Computed values

At the r2SCAN level, CdHg2S2Se (C2) shows a lowest optical phonon at the zone centre (negative if imaginary) of 33.25 cm⁻¹, a mean electronic relative permittivity of 7.137 and a long-wavelength refractive index (mean over directions) of 2.671. According to PET-MAD-S 1.6 (machine-learned potential), tetragonal MgTi2Zr (P4mm, No. 99) has a lowest optical phonon at the zone centre (negative if imaginary) of 108.0 cm⁻¹. According to SevenNet-0 (machine-learned potential), TiNb3C4 (Pm-3m) has a lowest optical phonon at the zone centre (negative if imaginary) of 112.0 cm⁻¹. At the HSE06+D3 level, monoclinic ordered InSeBr0.5I0.5 (Cm, No. 8) (with the lattice vectors of In2Te2BrI) shows a lowest optical phonon at the zone centre (negative if imaginary) of 27.48 cm⁻¹. At the PET-OMAD-S+D3(BJ) (machine-learned potential) level, rhombohedral KIrS2 (R3m, No. 160) (uniaxially strained by +1.5% along [0001]) shows a lowest optical phonon at the zone centre (negative if imaginary) of 114.2 cm⁻¹. According to r2SCAN, rhombohedral Ca3La4O9 (R32, No. 155) has a lowest optical phonon at the zone centre (negative if imaginary) of -81.90 cm⁻¹, a mean electronic relative permittivity of 3.830, a long-wavelength refractive index (mean over directions) of 1.957 and a birefringence (extraordinary less ordinary index) of -0.014. According to PBEsol, triclinic InBiTa2O8 (P-1, No. 2) (biaxially strained by +0.8% in the (001) plane) has a lowest optical phonon at the zone centre (negative if imaginary) of 51.53 cm⁻¹. At the optB88-vdW level, trigonal HfZrTiS6 (P312, No. 149) (with the lattice vectors of HfZrTiSe6) shows a lowest optical phonon at the zone centre (negative if imaginary) of -48.11 cm⁻¹. According to rVV10, CaN2Cl2 (C2/m) (+0.8% biaxial strain in the (001) plane) has a lowest optical phonon at the zone centre (negative if imaginary) of 36.32 cm⁻¹. At the PBEsol level, Rb2PdF5 (P4/mmm) (-1.2% biaxial strain in the (100) plane) shows a lowest optical phonon at the zone centre (negative if imaginary) of 53.15 cm⁻¹. According to HISS, δ-WN (P-6m2, No. 187) ([0001], [1-100] shear strain component = +2.25%) has a lowest optical phonon at the zone centre (negative if imaginary) of 476.9 cm⁻¹. At the r²SCAN+D3(BJ) level, monoclinic Re2MoS5Se (Cm, No. 8) shows a lowest optical phonon at the zone centre (negative if imaginary) of 95.95 cm⁻¹. At the r2SCAN level, monoclinic Cu2HgGeS2Te2 (C2, No. 5) (biaxially strained by +1% in the (010) plane) shows a lowest optical phonon at the zone centre (negative if imaginary) of 39.28 cm⁻¹. According to PBEsol, tetragonal Zr2TaAuN (P4/mmm, No. 123) has a lowest optical phonon at the zone centre (negative if imaginary) of 82.22 cm⁻¹. At the HSE06 level, orthorhombic Ga3BP3Sb (Amm2, No. 38) shows a lowest optical phonon at the zone centre (negative if imaginary) of 81.97 cm⁻¹. At the PBEsol level, cubic NbOsSb (F-43m, No. 216) shows a lowest optical phonon at the zone centre (negative if imaginary) of 190.5 cm⁻¹, a mean lattice thermal conductivity at 300 K of 24.60 W/(m K) and a mean lattice thermal conductivity at 300 K with a single isotope of each element of 24.95 W/(m K). According to PET-OMat-S (machine-learned potential), tetragonal Ti2WIn (P4/mmm, No. 123) (uniaxially strained by +3% along [110]) has a lowest optical phonon at the zone centre (negative if imaginary) of 108.3 cm⁻¹. According to BLYP, tetragonal NbPtCu2 (P4/mmm, No. 123) has a lowest optical phonon at the zone centre (negative if imaginary) of 17.36 cm⁻¹. At the HSE06 level, rhombohedral NaSbSe2 (R-3m, No. 166) (biaxially strained by -0.75% in the (11-20) plane) shows a lowest optical phonon at the zone centre (negative if imaginary) of 28.69 cm⁻¹. At the EAM (force field) level, tetragonal NiAgPb4 (P4/mmm, No. 123) shows a lowest optical phonon at the zone centre (negative if imaginary) of 37.73 cm⁻¹. At the PET-MAD-S 1.6 (machine-learned potential) level, monoclinic La3SbBiAs (C2/c, No. 15) (under 1 GPa) shows a lowest optical phonon at the zone centre (negative if imaginary) of 63.42 cm⁻¹. According to PBEsol, tetragonal Cs5AgCl4 (I4/mmm, No. 139) (with the lattice vectors of Cs5AgBr4) has a lowest optical phonon at the zone centre (negative if imaginary) of 17.55 cm⁻¹, a mean electronic relative permittivity of 2.887 and a long-wavelength refractive index (mean over directions) of 1.699. At the r2SCAN level, Na2CaHfTe4 (P2/m) shows a lowest optical phonon at the zone centre (negative if imaginary) of 47.55 cm⁻¹. At the r2SCAN level, cubic TaTiFe4 (F-43m, No. 216) (with the lattice vectors of HfTiFe4) (remark: doubtful) shows a lowest optical phonon at the zone centre (negative if imaginary) of 125.2 cm⁻¹.